tetragonal InAg3Ca (#107), (100) surface, slab thickness = 10.3 Å
functional: rev-vdW-DF2
remark: doubtful: it includes the strain energy of another functional's geometry
surface energy: 0.8 J m-2

orthorhombic AlAgZr (#63), (110) surface, slab thickness = 9.1 Å
functional: r²SCAN-L
remark: doubtful: it includes the strain energy of another functional's geometry
surface energy: 1.7 J m-2

orthorhombic Pt4CoFe5 (#47), (110) surface, slab thickness = 4.3 Å
functional: r2SCAN meta-GGA
surface energy: 1.8 J m-2

L12 Fe3Ge, (311) surface, slab thickness = 6.5 Å
functional: GGA-PBEsol
surface energy: 2.3 J m-2